{"compound": "Al (aluminum)", "space_group": "Fm3̄m, #225", "system": "freestanding 2.3 nm thick membrane with (111) surface orientation, made, 10-layer slab", "method": "PBEsol on rescaled r2SCAN geometries", "remark": "not checked against measurements", "excess energy with respect to bulk at 0 K [eV per atom]": 0.084, "(E − E_bulk)/A at 0 K (A the nominal surface area) [J/m^2]": 0.96}
{"compound": "Os (osmium)", "space_group": "P6₃/mmc, #194", "system": "freestanding 1.19 nm thick membrane with (101̄0) surface orientation, made, 10 atomic layers thick, outermost Os layer on each side 0.79 Å from the subsurface layer before relaxation", "method": "PBEsol on rescaled r2SCAN geometries", "remark": "not checked against measurements", "excess energy with respect to bulk at 0 K [eV per atom]": 0.564, "(E − E_bulk)/A at 0 K (A the nominal surface area) [J/m^2]": 3.84}